DFT results

According to HSE, a defect pair of an oxygen interstitial defect and magnesium substituting for silicon in 4H-SiC (4H polytype, charge -1, spin 1/2, on the quasi-cubic site of Si, about Cs symmetry, nucleus: C with 1 O at 1.35 Å, 2 Si at 1.81 Å and 1 Mg at 2.34 Å, with the most spin) has an isotropic HFCC for ¹³C of 76.3 MHz, an anisotropic ¹³C HFC A_aniso (A∥ = A_iso + 2A_aniso) of 65.6 MHz, a Voronoi atomic spin population ρ of 0.650 electrons, a l = 0 projected spin population in the atom's PAW sphere of 0.022 electrons and a PAW-sphere p spin population of the atom of 0.349 electrons.

According to PBEsol on HSE06 geometries, a substitutional gold atom in diamond (C) (charge +2, spin 1/2, about C3v symmetry, nucleus: C with 4 C at 1.52 to 1.54 Å, 3.64 Å from the atom with the most spin, mean of 3 alike) has an isotropic HFCC for ¹³C of 6.94 MHz, an anisotropic ¹³C HFC A_aniso (A∥ = A_iso + 2A_aniso) of 1.55 MHz and a Voronoi atomic spin population ρ of 0.010 electrons.